Calculated properties

- Ru(0001) (clean surface), reaction MoOCl4 → MoOCl3* + Cl*, lateral cell area: 1.01 nm²: r2SCAN+rVV10 (remark: not checked against measurements) final-state energy with products adsorbed, relative to reactants at infinite separation -5.67 eV
- (-111) facet of monoclinic HfO2 bearing 2.3 terminal and 6.9 bridging chlorine atoms per square nanometer, methoxo(methyl)bis(methylcyclopentadienyl)hafnium adsorbed, lateral cell area: 1.31 nm²: transition-state theory on r2SCAN+rVV10 (remark: not checked against measurements; includes the strain of a crowded layer) Arrhenius activation energy E_a,des for desorption of the intact molecule, T = 250 °C 0.65 eV, log10 of the prefactor of molecular desorption in s⁻¹ at 250 °C 18.7, log10 of the molecular desorption rate constant in s⁻¹ at 150 °C 11.0, log10 of the molecular desorption rate constant in s⁻¹ at 250 °C 12.5
- W(110), with half a layer of O in threefold hollows (2×1), reaction [C2H6N]* + HfCl4 → Cl* + [C2H6N]HfCl3* at a full inhibitor layer of (dimethylamino)trimethylsilane (bound by SiMe3(NMe2) → SiC3H9* + C2H6N*; 1.2 per nm²), 1.70 nm² cell, gas at 10 Pa: transition-state theory on optB88-vdW//r2SCAN+rVV10 (remark: not checked against measurements; a higher saddle may lie on the way; an unconfirmed saddle; other bonds change too; with estimated vibrations) Arrhenius activation energy of the reaction from the adsorbed state at 250 °C 1.13 eV, log10[k(250 °C)/s⁻¹] for the adsorbed precursor state reacting 2.2, log10(k_rev/s⁻¹) at 250 °C 0.1, log10 of the gross forward rate per site in s⁻¹ at 250 °C, not corrected for the reverse reaction 2.2
- clean TiN (100) facet, reaction [C4H9S]* + InMe3 → Me* + [C4H9S]InMe2 (InMe3 = trimethylindium) at a full inhibitor layer of butanethiol (bound by BuSH → C4H9S* + ½ H2; 5.6 per nm²), lateral cell area: 1.78 nm²: r2SCAN+rVV10 (remark: not checked against measurements; in the adsorbed product the ligand only bridges to the surface; other bonds change too; the reference layer relaxed to a lower form) final-state energy with products adsorbed, relative to reactants at infinite separation 1.11 eV
- bare Mo(110), reaction MoO2Cl2 → MoO2Cl* + Cl* at a full inhibitor layer of pinacolborane (bound by HBpin → BC6H12O2* + ½ H2; 2.6 per nm²), less one molecule per cell,, 1.54 nm² cell, gas at 10 Pa: transition-state theory on rev-vdW-DF2//r2SCAN+rVV10 (remark: not checked against measurements; the product can fall back, so it assumes a further step that takes 1 s; with estimated vibrations) base-10 logarithm of the per-site net rate in s⁻¹ at 250 °C, assuming no competing reactions 0.5, base-10 logarithm of the per-site net rate in s⁻¹ at 400 °C, assuming no competing reactions 0.4, base-10 logarithm of the per-site net rate in s⁻¹ at 550 °C, assuming no competing reactions 0.3
- (101)-oriented α-cristobalite SiO2 capped with 4.9 Cl atoms per nm² of surface, reaction MoOCl4 → MoOCl4(Cl)* (in which the surface's Si-Cl bond parts, with what it took from the surface in brackets), supercell area 1.63 nm², p_gas = 10 Pa: transition-state theory on rev-vdW-DF2//r2SCAN+rVV10 (remark: this method missed its lab check on sticking probabilities; the product can fall back, so it assumes a further step that takes 1 s) base-10 logarithm of the per-site net rate in s⁻¹ at 150 °C, assuming no competing reactions -13.4, base-10 logarithm of the per-site net rate in s⁻¹ at 250 °C, assuming no competing reactions -13.1, base-10 logarithm of the per-site net rate in s⁻¹ at 350 °C, assuming no competing reactions -13.1, base-10 logarithm of the per-site net rate in s⁻¹ at 450 °C, assuming no competing reactions -13.2
- Cu(111) (clean surface), reaction CoCp(CO)2 → Co(CO)2* + C5H5* (CoCp(CO)2 = dicarbonyl(cyclopentadienyl)cobalt) at a full inhibitor layer of butanethiol (bound by BuSH → C4H9S* + ½ H2; 6.1 per nm²), supercell area 1.48 nm², p_gas = 10 Pa: transition-state theory on optB88-vdW//r2SCAN+rVV10 (remark: not checked against measurements; a structure isn't fully relaxed; from a constrained structure, not a true saddle; the final products' energy is unknown; the inhibitors move aside, over an unknown barrier; with estimated vibrations) base-10 logarithm of the per-site net rate in s⁻¹ at 150 °C, assuming no competing reactions -74.4, base-10 logarithm of the per-site net rate in s⁻¹ at 250 °C, assuming no competing reactions -60.3, base-10 logarithm of the per-site net rate in s⁻¹ at 350 °C, assuming no competing reactions -50.7
- amorphous Si3N4 with 4.3 NH2 and 4.3 NH per nm², HfCl4 adsorbed on a full inhibitor layer of pinacolborane (bound by HBpin + H* → BC6H12O2* + H2; 1.7 per nm²), less one molecule per cell,, 1.16 nm² cell: HSE06-D3(BJ)//r2SCAN+rVV10 (remark: not checked against measurements; one patch of a glass that a learned potential made; the slab has a lower form) adsorption energy of the intact molecule, negative when bound -2.31 eV
- wurtzite CoO(0001) with 5.7 bridging OH per nm² (a model of cobalt's native oxide), reaction O-H* + Si(nPr)(OMe)3 → O-Si(nPr)(OMe)2* + MeOH (Si(nPr)(OMe)3 = trimethoxy(propyl)silane), 1.40 nm² cell: optB88-vdW//r2SCAN+rVV10 (remark: not checked against measurements; this method nearly closes the oxide's gap) final-state energy with products adsorbed, relative to reactants at infinite separation -1.53 eV, reaction energy between isolated reactants and isolated products -0.86 eV, energy of desorption of the volatile product 0.67 eV